CuCoZr (Cmcm, #63)
functional: r2SCAN
colour CIELAB (L*): 82
colour CIELAB (a*): -1
colour CIELAB (b*): 0.00
colour CIELAB (C*): 1

ZnCrSF5 (P1)
functional: r2SCAN+U
shear modulus: 16.5 GPa
Young's modulus: 40.5 GPa
Poisson ratio: 0.23
density: 3.15 g/cm³
hydrostatic bulk modulus: 19.5 GPa
universal anisotropy index: 4.0

ZnPd6Ba2Ge (C2/m, #12)
functional: r2SCAN
interband ε2 (0.5 eV): 39
interband ε2 (0.75 eV): 25
interband ε2 (1 eV): 18
interband ε2 (1.25 eV): 18
interband ε2 (1.5 eV): 20
interband ε2 (2 eV): 19

IrMnGe2 (Pmmn, #59)
functional: r2SCAN
formation energy: -0.2 eV per atom

AlPdSc2 (Fm-3m, #225)
functional: r2SCAN
interband ε2 (0.5 eV): 20
interband ε2 (0.75 eV): 7.9
interband ε2 (1 eV): 7.7
interband ε2 (1.25 eV): 9.1
interband ε2 (1.5 eV): 9.0
interband ε2 (2 eV): 8.8

Pt2Sc3Si4 (C2/m, #12)
functional: r2SCAN
elastic constant (C11): 228 GPa
elastic constant (C12): 104 GPa
elastic constant (C13): 94.5 GPa
elastic constant (C22): 249 GPa
elastic constant (C23): 95.0 GPa
elastic constant (C33): 210 GPa

Pd8YCaB2 (P6/mmm, #191)
functional: r2SCAN
resistivity times mean free path along worst axis: 28.6 ×10⁻¹⁶ Ω m²

UCuBr6 (C2, #5)
functional: r2SCAN+rVV10
site moments (Cu): -0.07 μB
site moments (U): 1.25 μB